DFT results

Within GGA-PBE, K3Mn2Si2O8 (space group P2) is found to have a mass density of 2.85 g cm⁻³, a signed distance to the hull of all other phases (positive above) of 38 meV per atom and an E_coh of 5.08 eV atom⁻¹.
Within r²SCAN+rVV10, CuGaO3 (space group R-3) is found to have a mass density of 6.33 g cm⁻³, a signed distance to the hull of all other phases (positive above) of 65 meV per atom and an E_coh of 4.49 eV atom⁻¹.
Y2Rh3Si5 (space group Ibam, orthorhombic) was studied in r2SCAN meta-GGA, where its mass density equals 6.38 g cm⁻³, its signed distance to the hull of all other phases (positive above) equals -27 meV per atom, its E_coh equals 5.82 eV atom⁻¹ and its density of states at the Fermi level equals 0.38 per eV per atom.
Within GGA-PBE, BaCaGe (space group Pnma, orthorhombic) is found to have a mass density of 4.10 g cm⁻³, a signed distance to the hull of all other phases (positive above) of -30 meV per atom and an E_coh of 3.10 eV atom⁻¹.
Au3Ga (space group Pmmn) was studied in r2SCAN meta-GGA, where its mass density equals 15.82 g cm⁻³, its signed distance to the hull of all other phases (positive above) equals 64 meV per atom, its E_coh equals 3.33 eV atom⁻¹ and its density of states at the Fermi level equals 0.29 per eV per atom.
(H3O)H2SO4(HSO4)·H2O (space group P1, triclinic) (without spin polarization) was studied in r2SCAN meta-GGA, where its mass density equals 1.89 g cm⁻³.
Measurements on YScS3 (orthorhombic, Pna21) find a density of 3.63 g/cm³ (single crystal, X-ray density). YScS3 (space group Pnma, orthorhombic) was studied in r2SCAN meta-GGA, where its mass density equals 3.59 g cm⁻³ and its E_coh equals 5.70 eV atom⁻¹.
Within r²SCAN+U, CsFe2F7 (space group Pmma, orthorhombic) is found to have a mass density of 4.00 g cm⁻³ and a signed distance to the hull of all other phases (positive above) of 4 meV per atom.